Task: estimate the r²SCAN result for a Ga atom (neighbours O at 1.82, 1.88 and 1.88 Å; nearest metal Zn at 2.84 Å; 1.64 Å from the defect) with the most spin in its sphere at an O vacancy (charge +1; the missing O was bonded to 1 Ga and 3 Zn; nearest metals Ga at 1.6 Å, Zn at 2.0 Å, Zn at 2.7 Å, Zn at 2.8 Å and Ga at 3.6 Å) in InGaZnO4 in the amorphous phase (remark: a learned potential made the glass; this form is never the stable one in HSE06).
Answer: s contribution to the local spin moment in the PAW sphere 0.102 electrons, spin-up minus spin-down p occupancy of the atom's PAW sphere 0.127 electrons and spin-up minus spin-down d occupation in the atom's PAW sphere 0.002 electrons